According to LDA, a two-dimensional structure of CdI2-type magnesium iodide [No. 164] (4-layer) has a VBM depth below vacuum of 6.68 eV.
According to PBE, LiBS2 [I-42d] has a unit cell dimension a of 5.387 Å, a unit cell dimension c of 8.240 Å, a mass per unit volume of 2.274 g/cm^3, a mean distance to the closest neighbouring atom of 2.066 Å and a mean bond length at the B site for 4-fold coordination of 1.944 Å.
According to MACE-MPA-0 (machine-learned potential), the (110) surface of Si2N2O [Cmc21] (9.4 Å film) has a surface formation energy of 1.80 J m-2.
According to rVV10, ordered Sn₀.₂₅Ge₀.₇₅S₀.₂₅Se₀.₇₅ [No. 6] has a calculated largest E_g near the Fermi energy of 0.701 eV and a calculated highest occupied to lowest unoccupied eigenvalue gap of 0.701 eV.
According to optB88-vdW, Hf₂ZrS₆ [No. 12] (remark: doubtful: it includes the strain energy of another functional's geometry) has a formation energy per atom of -1.79 eV atom⁻¹.
At the GFN1-xTB (tight binding) level, an As-on-Ge substitution (next to 2 Ge and 2 Si) in ordered Si₀.₅Ge₀.₅ [No. 119] (-0.8% (001) epitaxial strain, dopant fraction 1/15) shows a calculated highest occupied to lowest unoccupied eigenvalue gap of 0.000 eV.
At the r2SCAN level, the (0001) face of dhcp cobalt [No. 194] (film 9.9 angstroms in thickness) (remark: doubtful: it includes the strain energy of another functional's geometry) shows a surface formation energy of 2.29 J m-2. When Co (phase not stated) is measured, the mean surface energy is 1.95 J/m² (at melting point).
According to PBEsol, ScAlO₃ (scandium aluminate) [No. 161] has a unit cell dimension a of 5.070 Å, a unit cell dimension c of 13.14 Å, a mass per unit volume of 4.085 g/cm^3, a mean distance to the closest neighbouring atom of 1.913 Å and a mean bond length at the Al site for 6-fold coordination of 1.921 Å. When ScAlO3 (perovskite, Pnma) is measured, the density is 4.28 g/cm³.
At the PBEsol level, a (110)-cut slab of ordered Mg₀.₅Zn₀.₅O (approximately 8 Å thick, {100} in cubic notation) shows an electron affinity of 3.32 eV.
At the r2SCAN level, Cd substituting for Ga (site 2 of 3) in Pt4AlGa7 [P-43m] (1 in 28) (remark: doubtful) shows a D(E) averaged from about 0.4 eV below to about 0.4 eV above E_F of 0.328 states/eV per atom.
At the r2SCAN level, CuInHfO₄ [No. 74] (remark: doubtful: a reported test of magnetic order or of stability may not show what is said of it) shows an average volume per atom of 12.1 A^3/atom.
According to PBE, PdTe₂ (palladium ditelluride) [No. 205] has a unit cell dimension a of 6.686 Å, a mass per unit volume of 8.037 g/cm^3, a mean distance to the closest neighbouring atom of 2.765 Å and a mean bond length at the Te site for 4-fold coordination of 2.819 Å. When PdTe2 (Cd(OH)2 (C6) type, P-3m1) is measured, the density is 8.3 g/cm³ (single crystal, X-ray density).
At the HSE06@PBE level, the (100) face of Li₂Sr₂CTe [No. 31] (film 8.2 angstroms in thickness) shows a calculated band gap of 0.65 eV.
At the LAK level, the (010) face of zuktamrurite (iron diphosphide) (film 14.0 angstroms in thickness) (remark: doubtful) shows a VBM depth below vacuum of 5.51 eV.
According to r2SCAN, ordered AgAl₀.₅Ga₀.₅Te₂ [No. 82] has an orientationally averaged effective hole mass (harmonic average) of 0.242 mₑ and a mixing energy relative to AgAlTe₂ and AgGaTe₂ in the I4̄2d structure of 0.933 meV atom⁻¹.
At the PBE level, IrNi2Cu [Pmmm] shows a lowest Γ-point phonon frequency excluding acoustic modes (imaginary reported as negative) of 109.8 cm⁻¹.
According to PBE, neutral antisite vanadium on the Ti sublattice (site 1 of 2) in Ti₃VO₈ [No. 12] (36-atom supercell, referenced to the pure elements) (remark: doubtful: it includes the strain energy of another functional's geometry) has an energy of formation of 1.90 eV.
At the PBEsol level, a Ga-on-Al substitution (6-fold site) in andalusite (Al₂SiO₅) (1 out of 8) shows a calculated largest E_g near the Fermi energy of 4.603 eV and a calculated highest occupied to lowest unoccupied eigenvalue gap of 4.603 eV. When undoped Al2SiO5 (andalusite, Pnnm) is measured, the band gap is 9.2 eV (300 K, normal-incidence specular reflectance).
At the LDA level, the (010) face of Hf₂TaC₃ [No. 71] (film 9.1 angstroms in thickness) shows a D(E) averaged from about 0.2 eV below to about 0.2 eV above E_F of 0.217 states/eV per atom.
According to r2SCAN, CsHgBr₃ [No. 221] has a largest normal-mode wavenumber at the simulation cell's Brillouin-zone center of 166.1 cm⁻¹.
At the BLYP level, the (001) face of NiH (nickel hydride) [No. 225] (film 9.3 angstroms in thickness) (remark: doubtful) shows a D(E) averaged from about 0.2 eV below to about 0.2 eV above E_F of 0.568 states/eV per atom.
According to PBEsol, AlP (aluminum phosphide) [No. 36] has an average volume per atom of 20.5 A^3/atom.
At the r2SCAN level, the (001) face of rock-salt silver chloride (film 8.4 angstroms in thickness) shows an electron affinity of 4.13 eV. Measurements on AgCl (Fm-3m) find an electron affinity of 3 eV.
According to PBE0@PBE, the (11-20) surface of Al2AsSb [P3m1] (6.3 Å film) has a VBM depth below vacuum of 5.79 eV.
At the HSE06+D3(BJ) level, a (11-20) film of Ge3C (about 7 Å thick, with Sn for the outermost Ge) (remark: doubtful: the step to a band edge, which was taken from another method's bands, may not hold here) shows an electron affinity of 3.95 eV.
At the PET-OMat-S (machine-learned potential) level, a neutral Li interstitial in Li₈PbO₆ (octalithium plumbate) [No. 148] (30-atom supercell, referenced to the pure elements) shows an energy of formation of -0.28 eV.
At the PBEsol level, a two-dimensional structure of ordered CrOBr₀.₅Cl₀.₅ shows a magnetic moment per atom of 1.00 Bohr magnetons per atom.
At the RPBE level, a neutral Ge-on-Ti antisite in HfTi2GeO8 [P2/m] (24-atom cell, from the pure elements) (remark: doubtful: it includes the strain energy of another functional's geometry) shows an energy of formation of 5.11 eV.
According to PBEsol, the (112̄0) face of Mo₂C (dimolybdenum carbide) [No. 164] (film 7.7 angstroms in thickness) has a work function of 4.10 eV. Measurements on Mo2C (phase not stated) find a work function of 4.74 eV.
At the PBEsol level, Ga₂Al₃B₃N₈ [No. 6] shows a unit cell dimension a of 5.139 Å, a lattice parameter b of 2.907 Å, a unit cell dimension c of 9.466 Å, a mass per unit volume of 4.284 g/cm^3, a mean distance to the closest neighbouring atom of 1.702 Å and a β angle of the conventional unit cell of 90.03 degrees.
At the PBEsol level, ordered HgS₀.₂Se₀.₄Te₀.₄ [No. 8] shows a calculated highest occupied to lowest unoccupied eigenvalue gap of 0.000 eV.
At the HSE06@PBE level, the (110) face of cubic strontium fluoride [No. 225] (film 8.2 angstroms in thickness) shows a VBM depth below vacuum of 8.33 eV. In the lab, SrF2 (Fm-3m) shows an ionisation energy of 10.96 eV (printed as work function, counted from valence band top).